First-principles data

| Compound | Space group | System | Theory | Ionization potential (IP) [eV] |
|---|---|---|---|---|
| zinc-blende SiC(1 1 0) surface | - | 15.4 Å thick hydrogen-passivated film | HSE06@PBE | 5.67 |
| GaInAsBi(11-20) surface | R3m | 6.7 Å thick film | DFT-PBEsol | 4.43 |
| Si2CGe(11-20) surface | R3m | 3.4 Å thick film | DFT-PBE | 4.81 |
| As2Se3 | C2/m | free-standing 2D crystal, layer count 2 | revPBE+D3(BJ) | 5.02 |